DFT results

SnTl$_{2}$O$_{3}$ (space group Pnma), neutral $\mathrm{Li_{i}}$ center, 48-atom simulation cell, with respect to the elemental phases / HSE06 (remark: doubtful: it includes the strain energy of another functional's geometry) / formation enthalpy -0.54 eV
Pt4Cu2Al9 (space group P-1), neutral Cu-on-Pt antisite (next to 8 Al, 1 Cu and 2 Pt), 30-atom cell, from the pure elements / r2SCAN / formation enthalpy 2.19 eV